{"compound": "zinc-blende BeS", "space_group": "F-43m", "method": "r2SCAN meta-GGA", "ω_max(Γ) of the simulation cell [cm-1]": 664.4}
{"compound": "Ba4SnPbO8", "space_group": "Cmmm", "method": "DFT (PBE)", "ω_max(Γ) of the simulation cell [cm-1]": 635.8}
{"compound": "HfZr2TiO8", "space_group": "I-42m", "method": "DFT (PBEsol)", "ω_max(Γ) of the simulation cell [cm-1]": 733.5}
{"compound": "K2AgP", "space_group": "Cmcm", "method": "PET-MAD-S 1.6+D3(BJ) (machine-learned potential)", "ω_max(Γ) of the simulation cell [cm-1]": 304.6}
{"compound": "AlNbO4 (aluminum niobate)", "space_group": "Cmc21", "method": "DFT (PBE)", "ω_max(Γ) of the simulation cell [cm-1]": 942.4}
{"compound": "CSi5", "space_group": "Amm2", "method": "PET-MAD-S 1.6 (machine-learned potential)", "ω_max(Γ) of the simulation cell [cm-1]": 720.0}
{"compound": "Hg4Te3Se", "space_group": "P-43m", "method": "DFT (PBE)", "ω_max(Γ) of the simulation cell [cm-1]": 135.7, "mixing enthalpy with respect to F-43m HgTe and F-43m HgSe [meV per atom]": 7.827}
{"compound": "Al3GaO6", "space_group": "R3", "method": "MACE-MPA-0+D3(BJ) (machine-learned potential)", "ω_max(Γ) of the simulation cell [cm-1]": 727.8}
{"compound": "Au2SiP2", "space_group": "Cmcm", "method": "PET-MAD-S 1.6 (machine-learned potential)", "ω_max(Γ) of the simulation cell [cm-1]": 540.8}
{"compound": "Sc3Ga2B4Al3N12", "space_group": "P3", "method": "MACE-MPA-0 (machine-learned potential)", "ω_max(Γ) of the simulation cell [cm-1]": 918.2}
{"compound": "In3AlTe4", "space_group": "Cmcm", "method": "PET-MAD-S 1.6 (machine-learned potential)", "ω_max(Γ) of the simulation cell [cm-1]": 311.8}
{"compound": "Te2Se", "space_group": "C2", "method": "PET-OMAD-S+D3(BJ) (machine-learned potential)", "ω_max(Γ) of the simulation cell [cm-1]": 158.0}
{"compound": "ZrTiO4 (zirconium titanate)", "space_group": "I41/a", "method": "DFT (PBEsol)", "ω_max(Γ) of the simulation cell [cm-1]": 761.1}
{"compound": "LiMg4B3N6", "space_group": "Im-3m", "method": "DFT (PBEsol)", "ω_max(Γ) of the simulation cell [cm-1]": 1858, "Hill-averaged Poisson ratio": 0.286, "longitudinal sound speed in the polycrystalline material [km s⁻¹]": 8.416, "polycrystalline transverse sound velocity [km s⁻¹]": 4.605, "elastic Debye temperature θD [K]": 701.6}
{"compound": "As2S3 (arsenic(III) sulfide)", "space_group": "C2/m", "method": "PBE+D3(BJ)", "ω_max(Γ) of the simulation cell [cm-1]": 340.2}
{"compound": "ZnCdTe2", "space_group": "P-4m2", "method": "PET-MAD-S 1.6 (machine-learned potential)", "ω_max(Γ) of the simulation cell [cm-1]": 172.3, "mixing enthalpy with respect to F-43m CdTe and F-43m ZnTe [meV per atom]": 10.09}
{"compound": "SiGe2N4", "space_group": "I-42d", "method": "DFT (PBE)", "ω_max(Γ) of the simulation cell [cm-1]": 874.1, "mixing enthalpy with respect to I-43d Si3N4 and I-43d Ge3N4 [meV per atom]": -3.603}
{"compound": "NaLi3F4", "space_group": "Pm-3m", "method": "DFT (PBE)", "ω_max(Γ) of the simulation cell [cm-1]": 442.0, "mixing enthalpy with respect to Fm-3m LiF and Fm-3m NaF [meV per atom]": 64.60}
{"compound": "LiAg3Cl4", "space_group": "Pm-3m", "method": "DFT (PBEsol)", "ω_max(Γ) of the simulation cell [cm-1]": 198.5, "mixing enthalpy with respect to Fm-3m LiCl and Fm-3m AgCl [meV per atom]": 16.02}
{"compound": "Pb4Hf3ZrO12", "space_group": "I4mm", "method": "SevenNet-0 (machine-learned potential)", "ω_max(Γ) of the simulation cell [cm-1]": 764.0}
{"compound": "Na3LiF4", "space_group": "Pm-3m", "method": "r2SCAN meta-GGA", "ω_max(Γ) of the simulation cell [cm-1]": 348.7}
{"compound": "In2SbAs", "space_group": "P-4m2", "method": "CHGNet 0.3.0 (machine-learned potential)", "ω_max(Γ) of the simulation cell [cm-1]": 135.9, "mixing enthalpy with respect to F-43m InSb and F-43m InAs [meV per atom]": 2.123}
{"compound": "rhombohedral LaAlO3", "space_group": "R-3c", "method": "DFT (PBE)", "ω_max(Γ) of the simulation cell [cm-1]": 727.2}
{"compound": "Na3LiTa2Nb2O12", "space_group": "Cm", "method": "SevenNet-0+D3(BJ) (machine-learned potential)", "ω_max(Γ) of the simulation cell [cm-1]": 896.1, "mixing enthalpy with respect to Amm2 Li2TaNbO6 and Amm2 Na2TaNbO6 [meV per atom]": 0.298}